Calculated properties

Calculations on a free-standing (100) film of 8 cation layers cut from polar orthorhombic (Pmn21) HfO2 (indexed on a 3.4 × 5.1 × 3.8 Å cell, with 3 H2O taken up on each face per 39 Å² cell) with r2SCAN+rVV10 (remark: not checked against measurements) yield a polar displacement in the film's middle as a share of the bulk's (along the bulk's direction) of 96 %, a polar displacement of the cations relative to the anions in the film's middle (in-plane magnitude) of 0.301 Å and a polar displacement of the cations relative to the anions in the film's middle (out-of-plane magnitude) of 0.000 Å.